Calculated properties

We ran a test of r²SCAN+U's magnetic order (no splitting calculated) on Cl8Mn2Na3 in C2/c and found that its average altermagnetic splitting ⟨ΔE⟩ from HSE06 is 0.000 eV.
We ran r²SCANh on Si3P2S6 in I-43m and found that its E_f is -0.58 eV per atom.
We ran r²SCAN+rVV10 on ClINbSe2 in P-1 and found that its mass density is 5.13 g/cm³, its signed distance to the hull of all other phases (positive above) is 5 meV per atom and its cohesive energy is 3.90 eV per atom.
We ran a learned potential, on a structure that the potential relaxed and DFT didn't on Be2N3Nb in C2/c and found that its mean atomic volume of the structure optimised with a machine-learned potential and not with DFT is 9.56 A^3/atom, its ΔEf with both energy and relaxation from an ML potential instead of DFT is -1.014 eV per atom and its energy relative to competing phases from a machine-learning potential, on a geometry optimized with the potential but not with DFT is 107 meV per atom.